Computed values

We ran ωB97M-V//r²SCAN+rVV10 on the reaction Mo(CO)3(cht·H)* + H2 → MoH(CO)3* + cht·H2 on methylated amorphous SiO2 (a model of SiOCH), with 2.8 Si-CH3 and 1.4 OH per nm², carrying the product of O-H* + Mo(cht)(CO)3 → O-Mo(CO)3(cht·H)* (lateral cell area: 1.45 nm²) (remark: not checked against measurements; one patch of a glass that a learned potential made; the precursor's own reaction is doubtful; the slab may have a lower form) and found that its reaction energy (from the separated reactants to the adsorbed products) is -0.05 eV, its reaction energy (from the separated reactants to the separated products) is 0.93 eV, its reaction energy (from the separated reactants to the separated products, with the surface annealed) is 0.71 eV and its desorption energy of the gaseous product is 0.98 eV.